First-principles data

Calculations on BiGa2S4 in P4/nnc with r2SCAN+rVV10, without spin-orbit coupling, over all directions yield a conduction-band effective mass of 2.79 m_0. Calculations on La2Pd5Ge2 in P4/mmm with r²SCAN yield a density of 9.21 g/cc, a decomposition energy ΔE_d (compound minus competing phases) of 27 meV atom⁻¹, an E_coh of 4.86 eV/atom and a DOS at E_F of 0.46 per eV per atom. With r²SCAN, we obtain for ThMg2Pd5 in I4/mmm a total magnetic moment per atom of 0.00 Bohr magnetons per atom. Calculations on NbCuGa2 in P4/mmm (face: (0 0 1)) with r2SCAN+rVV10 yield a surface energy γ of the (001) face with its energetically favored termination of 1.54 J/m2 and a work function Φ of the (001) surface (lowest-energy termination) of 4.38 eV.